Computed values

Task: estimate the PBEsol result for a neutral tungsten-site vacancy (V$_\text{W}$) in a sheet of ordered Mo$_{0.5}$W$_{0.5}$S$_{2}$ (36-atom cell, from the pure elements).
Answer: defect formation enthalpy ΔH$_{f}$ 7.4 eV

Q: What does PBE give for a neutral oxygen-site vacancy (V$_\text{O}$) (next to 1 Nb and 1 Zr) in NbZrBa$_{2}$O$_{6}$ (P4/mmm) (30-atom cell, from the pure elements)?
A: The defect formation enthalpy ΔH$_{f}$ is 6.2 eV.